O_i defect in amorphous In-Ga-Zn oxide, cation ratio In:Ga:Zn = 1:4:1, site hosting a peroxo group at defect charge 0, one O having Ga and In neighbors at 1.94 and 2.22 Å respectively, its partner two Ga at 1.93 and 2.27 Å
functional: HSE
remark: a learned potential made the glass; not checked against measurements, and a related check on crystals missed; a single hole may be bound too weakly; one site in one model; a lower form of another sort isn't counted
effective U of the defect: -0.60 eV

thermal-mode ALD Mo on Mo(111) (precursor: MoO2I2, co-reactant: Si2H6), doses: 10 Pa for 2 s then 100 Pa for 10 s, with 5 s purges
functional: a mean-field microkinetic model on RPBE//rev-vdW-DF2 (worse than guessing on published processes)
remark: this model missed its lab check; a real surface may go on oxidising; no growth of Mo, with solid SiO2 favoured; that may be false, as this functional puts deposition too far uphill
net per-cycle Mo growth at 100 °C: 0.00 atoms/nm²
net per-cycle Mo growth at 200 °C: 0.00 atoms/nm²
net per-cycle Mo growth at 300 °C: 0.00 atoms/nm²
net per-cycle Mo growth at 400 °C: -0.053 atoms/nm²

4H-SiC, As_{Si}-B_{C} complex, 4H polytype, charge +1, spin 1/2, on the quasi-cubic site of C and the quasi-cubic site of Si, about C1 symmetry, nucleus: Si with 3 C at 1.87 to 1.90 Å and 1 B at 2.00 Å, 2.0 Å from the atom with the most spin
functional: PBEsol on HSE06 geometries
remark: probably depends on the cell's size; the isotropic part lacks core polarization
Si-29 contact hyperfine constant: -7.51 MHz
silicon-29 dipolar hyperfine coupling constant (A∥ − A_iso)/2: -9.78 MHz

bare θ-TaN(0001), ending in Ta, ordered monolayer of the carboxylic acid C7H6O2 (R-COOH → RCOO* + ½ H2, R = phenyl), 4.48 molecules per nm², 2 per cell
functional: optB88-vdW on rev-vdW-DF2 geometries
remark: not checked against measurements; the uncoated surface has a lower, rebuilt form; a carboxylate has bent over, and binds through its carbon too; a packing with broken molecules is lower, so the layer may not last
per-molecule reaction energy ΔEr (from the uncoated surface and gaseous reactant, ΔEr < 0 favorable): -3.59 eV

cubic SrTiO3 (Pm-3m) with Si on 12.5% of the Ti sites (2.1×10²¹ cm⁻³), periodic array of neutral dopants, at the undoped r2SCAN lattice, no spin-orbit coupling
functional: LAK on r2SCAN geometries
remark: not checked against measurements
cell volume times rms matrix element of the dopant potential between conduction states separated by 0.80 Å⁻¹ and lying 0.09 eV from the band edge: 43 eV Å³

clean (111) surface of palladium, surface Pd atom (bonded to 9 Pd, and to Cl of the adsorbate; 0.1 Å above the adsorbate-free surface's top heavy atom; one of 3 alike) beside intact adsorbed HfCl4, coverage 0.95 × 10¹⁴ cm⁻²
functional: r2SCAN ΔSCF on r2SCAN+rVV10 geometries
remark: its lab check passed, but had no case like this
EB(Pd 3d5/2) (EF = 0, calibrated to one experimental line): 335.14 eV
Pd 3d5/2 chemical shift referenced to the substrate's own Pd 3d5/2 line: 0.06 eV
initial-state term of ΔEB(Pd 3d5/2) relative to the substrate line: -0.06 eV
final-state term of ΔEB(Pd 3d5/2) relative to the substrate peak: 0.12 eV

the aqueous oxidation of the In-P bond of In(OH)2(H2O)-PH2 (a cluster model of InP) by H2O2, no further explicit waters, etchant at 1 mol/L, multistep oxidation
functional: LC-ωPBE-D3(BJ)/SMD//B3LYP-D4
remark: this method missed its lab check; the change with temperature is unreliable; B3LYP-D4 and ωB97M-V disagree, so the saddle may be misplaced; the metal has fewer neighbors than in many solids, so may react far more easily than its film; the metal may hold too few waters; ωB97M-V's barriers on metals are below measured ones
common logarithm of the transition-state theory (TST) rate per bond per second in 1 molar etchant at 80 °C: -9.7

bare InAs(110), band of the rock of CH3 bonded to N (the lower in wavenumber of 2 such; 3 modes per cell) at the reacting site after the step SiMe3(NMe2) → SiMe3* + NMe2*, 1.6 nm² cell
functional: GGA-PBEsol
remark: not checked against measurements; the product may have lower forms; rough, from few k-points
in-plane IR intensity per cell (x + y): 35 km/mol

clean Si(111) 2×2, adatom/rest-atom reconstructed, surface Si atom (bonded to 3 Si, and to Zr of the adsorbate; 0.3 Å above the adsorbate-free surface's top heavy atom) beside reacted ZrCl4 (split into Cl3Zr (on Si) and Cl (on Si)), coverage 0.65 × 10¹⁴ cm⁻²
functional: r2SCAN+rVV10
remark: the real surface's full reconstruction is left out; other products may be lower
smallest bond length d(Si–Si): 2.45 Å
longest Si–Si bond length: 2.57 Å
Si(surface)-Zr(adsorbate) bond distance: 2.74 Å

vanadium aluminum carbide (V2AlC) in P63/mmc, No. 194, diffusion of interstitial B
functional: r2SCAN+rVV10 on rescaled r2SCAN geometries
remark: not checked against measurements
diffusion barrier in the (001) plane without zero-point correction: 0.81 eV
activation energy for migration in the (001) plane including r2SCAN zero-point energy: 0.80 eV

a bilayer of α-In2Se3-type In2S3 (fourfold side up) on α-In2Se3-type In2S3 (fourfold side down) sliding from AbBcA BaCcB to AbBcA CbAaC stacking, at +4% biaxial strain, sites lettered from the bottom, anions in capitals
functional: r2SCAN+rVV10
remark: not checked against measurements
shear DW energy (FK model): 0.785 eV/nm
tensile DW energy (FK model): 1.411 eV/nm
tensile domain wall width (Frenkel-Kontorova model): 5.11 nm

an extra Rh atom in organosilicate glass (SiCOH) with one methyl group to three Si, charge +1, mean over cells
functional: HSE06 on r2SCAN geometries
remark: not checked against measurements; the glass is a bond-switching model
migration barrier over 10 Å from the lowest-energy site: 0.68 eV